r2SCAN predicts that Cs3AgZnGaSb3 (space group #190) has an electric field gradient Vzz at the Ga site of 13.76 10²¹ V/m², a Ga quadrupolar asymmetry parameter ηQ of 0.00, a pure quadrupole resonance frequency of ⁶⁹Ga of 28.45 MHz and a Ga-69 QCC of 56.89 MHz.